Computed values

When gaseous CoHCl⁻ (triplet, anion of: chlorohydridocobalt) is calculated with ωB97X-D3(BJ), the cobalt–hydrogen distance is 1.596 Å, the cobalt–chlorine distance is 2.216 Å and the angle Cl-Co-H is 180 deg.

We ran ωB97X-D3(BJ) on gaseous CoH(CO)4⁻ (doublet, rearranged, anion of: tetracarbonylhydridocobalt) and found that its cobalt–hydrogen distance is 2.413 Å and its minimum Co-C distance is 1.776 Å.